When AgBS₂(010) surface [#15] (2 S termination above Ag) is calculated with r²SCAN+rVV10, the outward displacement of the outermost S atoms relative to the slab centre is 0.05 angstrom. When barium metaniobate(100) surface [#51] (half a layer of BaO termination above O) is calculated with r²SCAN, the E_surf is 0.68 J m⁻².